DFT results

crystal & case & functional & remark & O K-edge absorption onset shift relative to the same atom without the defect [eV] & ΔE$_{centroid}$ (O K-edge XAS, relative to the same atom without the defect) [eV] \\
\hline
a-InGaZnO$_4$ model prepared by cooling at 270 K/ps & O atom (neighbours Zn at 1.98 Å (which has 4 O), Zn at 2.11 Å (3 O), In at 2.13 Å (6 O), In at 2.16 Å (5 O); 2.82 Å from the defect) at an O vacancy (charge 0; the missing O was bonded to 2 In and 1 Zn; nearest metals Zn at 1.7 Å, In at 1.8 Å, In at 2.3 Å, Ga at 3.2 Å and Ga at 3.2 Å) & r2SCAN with half a core hole & such values missed their lab check; a learned potential made the glass & -0.52 & -0.13 \\